With HSE06, we obtain for Li2InAlSe4 (I-4) a cell volume per atom of 24.7 Å³ per atom. Calculations on SrTiSb (I4/mmm) (+0.5% biaxial strain in the (110) plane) with PBEsol+DMFT yield a largest screened d-shell local moment in the paramagnetic phase of 0.912 μB, a maximum equal-time d-shell moment of 1.867 μB and a QP mass enhancement of 1.889. With PBEsol, we obtain for HfZrIr4Ga2 (Cmmm) an isotropic aggregate V_P of 4.737 km/s, a S-wave velocity of the polycrystalline material of 2.385 km/s and a θ_D from the mean sound velocity of 319.6 K. Calculations on BaAuO4 (P-1) with PBEsol (remark: doubtful: it relaxed to a cell whose proportions differ from the given one's by over 8%) yield an E_form of -1.08 eV/atom. Calculations on KCdSbBrF5 (P1) with PBEsol yield an electron effective mass of 1.29 m_0. With r²SCAN, we obtain for CsVF3 (Pm-3m) a magnetic moment per atom of 0.00 μ_B/atom. With PET-MAD-S 1.6 (machine-learned potential), we obtain for Be2Mg2STe3 (Pmm2) an E_form of -0.84 eV/atom. With SevenNet-0+D3(BJ) (machine-learned potential), we obtain for HfZr3I8 (R3m) (remark: without LO-TO splitting) a highest-frequency Γ mode without LO–TO splitting of 193 cm^-1.